Formula	Space group	Case	Theory	Remark	Result
tin molybdenum selenide (SnMo2Se8)	P-3m1, No. 164	-	HSE06+D3(BJ)	-	calculated VBM–CBM gap 0.0 eV
intermetallic MnZn12	Im-3, No. 204	-	HSE06	-	density of states within about 0.4 eV of the Fermi energy 0.292 states/eV per atom; degree of spin polarisation around E_F -5.84 %; largest atomic spin magnetic moment 4.025 Bohr magnetons
sodium strontium antimonide (NaSrSb)	P63/mmc, No. 194	-	HSE06	doubtful: the gap is so narrow that the bands may be inverted	average electron effective mass 0.11 m_0
Sn2BiSbSe5	Cmc21, No. 36	-	r2SCAN	-	mean atomic volume 30 Å³/atom
europium nickel antimonide (EuNi4Sb2)	I4/mcm, No. 140	-	PBEsol	-	mean atomic volume 16 Å³/atom
GaAl3As2P2	Pm, No. 6	-4.5% uniaxial deformation along [010]	r2SCAN	-	lattice parameter a 5.670 Å; cell length b 3.764 Å; unit cell dimension c 7.890 Å; D_calc 3.575 g/cm³; mean NN distance 2.369 Å; minimum first-shell distance around Al 2.351 Å
vanadium telluride (VTe5)	Cmcm, No. 63	-	PBEsol+SOC	-	calculated VBM–CBM gap 0.0 eV
CsRbPdSe2	C2/m	C2/m order with 43% unlike pairs	r2SCAN	-	calculated VBM–CBM gap 1.1 eV